Simulation summary

compound	space group	theory	remark	result
L12 CrPt₃	-	r²SCAN	-	states at the Fermi level per eV per atom of its element (Cr 3d) 1.48; states at the Fermi level per eV per atom of its element (Pt 5d) 1.09
VMoCoPt	Pmmm	r²SCAN	-	volume 13.5 Å³/atom
orthorhombic ScMg₂Ag	Cmcm	r²SCAN	-	unscreened plasma energy of free electrons 3.72 eV; least unscreened plasma energy over polarisations 3.65 eV; lowest plasmon 10.89 eV; plasmonic quality −ε1/ε2 at 633 nm 0.87; sunlight absorbed by an opaque piece 34 %; daylight through a 10 nm film 35 %
orthorhombic CaAuInAl	Amm2	r²SCAN	-	interband ε2 (3 eV) 15; interband ε2 (5 eV) 4.5
tetragonal BaRh₄Ge₆	I-42m	r²SCAN	-	field gradient Vzz (Ba) 13.0 ×10²¹ V/m²; field gradient's asymmetry (Ba) 0.00; quadrupole coupling size (Ba) 74.4 MHz; highest NQR line (Ba) 37.2 MHz; field gradient Vzz (Rh) 6.01 ×10²¹ V/m²; field gradient's asymmetry (Rh) 0.50
orthorhombic Cs₂Cu(CO₃)₂	Fdd2	r²SCAN+U	-	energy of formation -1.68 eV/atom
tetragonal WRh₅Ga₄	P4/mmm	r²SCAN	-	field gradient Vzz (W) 8.32 ×10²¹ V/m²; field gradient's asymmetry (W) 0.00
Rb2CeSnSe4	P2/m	r²SCAN+rVV10	-	mean Bader charge (Rb) 0.79 e; mean Bader charge (Ce) 1.84 e; mean Bader charge (Sn) 0.99 e; mean Bader charge (Se) -1.10 e
hexagonal La₂Pd₂SnP	P-6m2	r²SCAN	-	absorption of a small sphere in water (400 to 700 nm) 16 μm²/μm³; absorption of a small sphere in water (700 to 1350 nm) 7.4 μm²/μm³
monoclinic Y₄Pd₂InGe₄	C2/m	r²SCAN	-	bulk modulus 95 GPa
tetragonal Zr₃Si₂	P4/mbm	r²SCAN	-	volume 18.7 Å³/atom
monoclinic Zr₄Cu₂S	C2/m	r²SCAN	-	width of hyperbolic range 0.00 eV; mean interband ε2 from 800 to 2500 nm 39
monoclinic CeMo₂SbO₉	C2/c	r²SCAN+U shifted to the HSE06 gap	-	refractive index at 589 nm (along b) 1.99; refractive index at 589 nm (nearly perpendicular to the ab plane) 2.00; refractive index at 589 nm (at 9° from a) 2.03
cubic Cs₂CaPuO₆	Fm-3m	r²SCAN shifted to the HSE06 gap + SOC	-	direct absorption at 589 nm 5.8 per μm; efficiency of an ideal solar cell 0.5 μm thick by direct absorption 20.5 %
orthorhombic Ba₅Te₄Se	Immm	r²SCAN+rVV10	-	calculated least direct gap with spin-orbit coupling 1.87 eV
monoclinic Rb₂DyTmSe₄	P2/m	HSE06	4f levels left out	calculated band gap 2.72 eV